Calculated properties

Formula  Symmetry  System  Functional  Remark  Result
the reaction Si2Cl6* → 2 SiCl3* on Co/Si-terminated CoSi(100) precovered with 2.6 acac per nm²  -  1.56 nm² cell, acac: acetylacetonate  r2SCAN+rVV10//rev-vdW-DF2  the same calculation in rev-vdW-DF2 missed its lab check on clean surfaces' barriers; a lower path, on which other bonds change too, may exist; the slab's lower magnetic state isn't used  activation barrier from the adsorbed reactant 2.42 eV; energy of the transition state relative to the gas-phase reactant 1.87 eV
zinc-blende GaAs  F-43m  interstitial C, net spin 1 μB at charge +1 and 2 μB at charge 0, in a metastable form at charge +1  DFT (r2SCAN)  the spin is unsure; such values missed their lab check  relaxation energy (charge +1, from the geometry of charge 0) 0.10 eV; Huang Rhys factor (charge +1, from the geometry of charge 0) 5.1; effective phonon energy (charge +1, along the +1/0 configuration coordinate) 19 meV; relaxation energy (charge 0, from the geometry of charge +1) 0.12 eV; Huang Rhys factor (charge 0, from the geometry of charge +1) 5.6; effective phonon energy (charge 0, along the +1/0 configuration coordinate) 21 meV
Ir(acac)(CO)2(ads) → Ir(CO)2(ads) + acac(ads) on Ir(111) at a precoverage of 11.2 Al nm⁻²  -  1.61 nm² cell, acac: acetylacetonate  rev-vdW-DF2  this method missed its lab check on clean surfaces' barriers; the surface itself rearranges; a bond is so stretched that an adsorbate may be little more than its pieces; the layer rearranges into a higher form than its reference, and a lower one may exist; it may split as it lands; the search may have missed a lower arrangement of the layer; no saddle was found on the path  energy of the proposed path's top above the adsorbed reactant 0.08 eV
amorphous InGaZnO4 of low density (4.75 g/cm³)  -  In atom (with a share of the trapped electrons; neighbours O at 2.13, 2.14, 2.14, 2.19 and 2.38 Å; nearest metal Zn at 2.88 Å; 2.39 Å from the defect) at an O vacancy holding one H (charge -1; as H on metal; the missing O was bonded to 2 In, 1 Ga and 1 Zn; nearest metals In at 1.7 Å, Ga at 2.0 Å, In at 2.4 Å, Zn at 2.7 Å and Zn at 3.4 Å)  HSE06 on r2SCAN geometries  such values missed their lab check, which had only other elements; a learned potential made the glass; it may ionize in a larger cell; metals trap two of the electrons, and in HSE06 such forms are almost never as stable as charge +1  quadrupole coupling C_Q of ¹¹⁵In 179 MHz; field-gradient asymmetry η 0.07